Simulation summary

PBEsol ΔSCF on r2SCAN+rVV10 geometries gives a surface Hf atom (bonded to 6 O, and to O of the adsorbate; 1.5 Å below the adsorbate-free surface's top heavy atom) beside the adsorbed product of the step O-MoCl4* + H2O → O-MoCl3(OH)* + HCl (earlier: MoCl5 binds at O-H and loses Cl as HCl) on hydroxylated (-111) face of monoclinic-phase HfO₂ bearing 2.3 terminal and 2.3 bridging OH groups per square nanometer (coverage 0.76 per nm²) (remark: its lab check passed, but had no case like this; its calibration, in a metal, may not carry over; the product may have lower forms; less sure for a transition metal in a compound) a binding energy Eb of the hafnium 4f7/2 level with respect to the vacuum level of the surface without adsorbates (calibrated to one measured line) of 21.25 eV.

HSE06 ΔSCF on r2SCAN+rVV10 geometries gives a Hf atom (in C8H25HfN4; bonded to 4 N, and to 2 O of the surface) of reacted Hf(NMe2)4 (split into C6H18HfN3 (on O) and C2H7N (with H from the slab, with no bond to the surface)) on (OH + H)/GaN(10-10) (one Ga-OH bond per top Ga, one N-H bond per top N) (coverage 1.01 per nm²) (remark: its lab check passed, but had no case like this; its calibration, in a metal, may not carry over; other products may be lower; less sure for a transition metal in a compound) a binding energy Eb of the hafnium 4f7/2 level with respect to the vacuum level of the surface without adsorbates (calibrated to one measured line) of 19.77 eV.

HSE06 ΔSCF on r2SCAN+rVV10 geometries gives a Hf atom (in C9H17HfN2; bonded to 2 N and 5 C, and to Ge of the surface) of reacted HfCp(NMe2)3 (split into C9H17HfN2 (on Ge) and C2H6N (on Si)) on (100)-oriented Si₀.₅Ge₀.₅ with a bare surface (tilted dimers, p(2×2) superstructure) (coverage 0.82 per nm²) (remark: its lab check passed, but had no case like this; one random arrangement of the alloy; its calibration, in a metal, may not carry over; other products may be lower; less sure for a transition metal in a compound) a binding energy Eb of the hafnium 4f7/2 level with respect to the vacuum level of the surface without adsorbates (calibrated to one measured line) of 20.36 eV.

RPBE ΔSCF on r2SCAN+rVV10 geometries predicts that a Hf atom (bonded to 4 N, and to 2 Al of the surface) of intact adsorbed Hf(NEtMe)4 on adsorbate-free Al(111) (coverage 0.69 per nm²) (remark: its lab check passed, but had no case like this; its calibration, in a metal, may not carry over; less sure for a transition metal in a compound) has a Hf 4f7/2 core-level binding energy (CLBE, Fermi-level reference, aligned to one measured peak) of 15.79 eV.